Calculated properties

## Mg4P6N12Te (I-43m)
r2SCAN results
static dielectric constant: 8

## Y5Gd3O12 (P1)
r2SCAN and HSE06 results
static dielectric constant: 13

## CrNaF6 (Pnma)
r2SCAN+U and HSE06 results
static dielectric constant: 6

## CrAuS2 (R-3m)
PBEsol+U results
static dielectric constant: 11